First-principles data

| Formula | Space group | System | Theory | Nearest-neighbor Ba-As distance (charge state +1) [Å] | Ba off-site displacement, q = +1 [Å] | Nearest-neighbor Ba-As distance (charge state 0) [Å] | Ba off-site displacement, q = 0 [Å] | Nearest-neighbor Ba-As distance (charge state -1) [Å] | Ba off-site displacement, q = -1 [Å] |
|---|---|---|---|---|---|---|---|---|---|
| luzonite Ga$_3$AlAs$_4$ | P$\bar{4}$3m, No. 215 | Ba$_\text{Al}$, alloy with ordered site occupancies | HSE | 2.91 | 1.01 | 2.93 | 0.94 | 2.98 | 0.79 |